First-principles data

Formula	Symmetry	System	Theory	Remark	γ_surf [J/m2]
GaZn4Zr5	P4/mmm, #123	(110) face, t_film = 4.4 Å	PBEsol	-	1.75
CoLa4Te2	I4/mmm, #139	(100) face, t_film = 9.7 Å	HSE06	doubtful: it includes the strain energy of another functional's geometry	0.54
Au2Cu3In	P-62m	(10-10) surface, 4.2 Å film	r2SCAN	-	1.13
Cd2MgSTe2	Imm2, #44	(010) face, t_film = 13.2 Å	HSE06	-	0.23
PtRhGe2	Pmn21, #31	(100) face, t_film = 9.1 Å	HSE06	doubtful: it includes the strain energy of another functional's geometry	1.73
HfTiSi	Pnma	(010) surface, 7.3 Å film	optB88-vdW	doubtful: it includes the strain energy of another functional's geometry	2.28
Ag4Zr	I4/m, #87	(110) face, t_film = 9.2 Å	MEAM (force field)	-	1.12
VZr2N2	C2/m, #12	(001) face, t_film = 11.0 Å	r2SCAN	-	2.36
Ag6Au7	R-3m, #166	(10-11) face, t_film = 13.9 Å	vdW-DF-C09	doubtful: it includes the strain energy of another functional's geometry	1.28
Pd2Pt8Rh	C2/m, #12	(100) face, t_film = 13.6 Å	WC	doubtful: it includes the strain energy of another functional's geometry	2.26
TiCoO3	R-3, #148	(0001) face, t_film = 9.2 Å	PBEsol	-	0.91
Y2GeSb	Cmcm, #63	(001) face, t_film = 8.2 Å	HSE06	doubtful: it includes the strain energy of another functional's geometry	1.05
ZnCa	Pm-3m, #221	(101) face, t_film = 10.2 Å	SevenNet-0 (machine-learned potential)	-	0.49
CdAs2	P21/c, #14	(001) face, t_film = 8.2 Å	PBEsol	-	0.43
ZnFe4Hf5	P4/mmm, #123	(110) face, t_film = 6.6 Å	HSE06	doubtful: it includes the strain energy of another functional's geometry	1.90
TaTcIrAl	F-43m	(110) surface, 6.5 Å film	rev-vdW-DF2	doubtful: it includes the strain energy of another functional's geometry	2.90
BeK4P2	R-3m, #166	(11-20) face, t_film = 13.8 Å	PBEsol	-	0.35
Mn6V5Si	Cmmm, #65	(010) face, t_film = 6.0 Å	r2SCAN	doubtful	2.39
Au2Ag3	C2/m	(001) surface, 4.5 Å film	HSE06	doubtful: it includes the strain energy of another functional's geometry	0.96
Zr3O2	R-3c, #167	(10-11) face, t_film = 9.2 Å	r2SCAN+D3(BJ)	-	2.11
FeTlS2	C2/m, #12	(100) face, t_film = 5.0 Å	mBEEF	doubtful: it includes the strain energy of another functional's geometry	-0.04
ZnPtSr	Pnma, #62	(010) face, t_film = 4.4 Å	HSE03+SOC	doubtful: it includes the strain energy of another functional's geometry	0.64
Rh4Ru	I4/m, #87	(001) face, t_film = 7.5 Å	PBEsol	-	3.03
W2Ti	I4/mmm, #139	(101) face, t_film = 11.9 Å	LDA	doubtful: it includes the strain energy of another functional's geometry	3.39